Calculated properties

ordered Ru₂Ge₀.₅Si₀.₅ (P6̄m2, hexagonal), pressurized to 6 GPa; DFT (PBEsol); a-axis lattice constant: 4.172 angstrom; lattice parameter c: 5.207 angstrom; volumetric mass density: 10.68 g/cm3; mean nearest-neighbour distance: 2.461 angstrom; smallest first-neighbour distance of germanium: 2.409 angstrom; distance from Ge to its farthest first-shell neighbor: 2.747 angstrom
Sn₂ScKO₆ (Amm2, orthorhombic); r2SCAN meta-GGA; a-axis lattice constant: 8.048 angstrom; b: 5.641 angstrom; lattice parameter c: 5.852 angstrom; volumetric mass density: 5.219 g/cm3; mean nearest-neighbour distance: 2.094 angstrom
hcp Tc (P63/mmc); DFT (PBEsol); a-axis lattice constant: 2.722 angstrom; lattice parameter c: 4.354 angstrom; volumetric mass density: 11.64 g/cm3; mean nearest-neighbour distance: 2.685 angstrom [expt.: a = 2.738, c = 4.393 Å (hcp (Mg type), 298 K), density = 11.5 g/cm³ (hexagonal, 293.15 K)]
ordered MgSe₀.₂₅Te₀.₇₅ (P4̄m2, tetragonal); DFT (PBEsol); a-axis lattice constant: 4.482 angstrom; lattice parameter c: 12.52 angstrom; volumetric mass density: 3.692 g/cm3; mean nearest-neighbour distance: 2.714 angstrom; smallest first-neighbour distance of selenium: 2.613 angstrom; distance from Se to its farthest first-shell neighbor: 2.613 angstrom
zinc indate (Pnma, orthorhombic), +1.2% [100] uniaxial strain; DFT (PBEsol); a-axis lattice constant: 10.55 angstrom; b: 3.280 angstrom; lattice parameter c: 10.44 angstrom; volumetric mass density: 6.601 g/cm3; mean nearest-neighbour distance: 2.007 angstrom; smallest first-neighbour distance of oxygen: 1.853 angstrom
TaTi2NbO8 (Pmmm); r2SCAN meta-GGA; a-axis lattice constant: 3.017 angstrom; b: 6.616 angstrom; lattice parameter c: 6.743 angstrom; volumetric mass density: 6.139 g/cm3; mean nearest-neighbour distance: 1.996 angstrom
ZnMgRb₂F₆ (P4/mmm, tetragonal), biaxially strained by +0.75% in the (001) plane; DFT (PBEsol); a-axis lattice constant: 4.113 angstrom; lattice parameter c: 8.118 angstrom; volumetric mass density: 4.530 g/cm3; mean nearest-neighbour distance: 2.207 angstrom; smallest first-neighbour distance of rubidium: 2.885 angstrom; distance from Rb to its farthest first-shell neighbor: 2.908 angstrom
ordered Hf₀.₂₅Zr₀.₇₅O₂ (P4̄m2, tetragonal), biaxially strained by -1.5% in the (001) plane; DFT (PBE); a-axis lattice constant: 3.560 angstrom; lattice parameter c: 10.61 angstrom; volumetric mass density: 7.165 g/cm3; mean nearest-neighbour distance: 2.061 angstrom; smallest first-neighbour distance of hafnium: 2.053 angstrom; distance from Hf to its farthest first-shell neighbor: 2.053 angstrom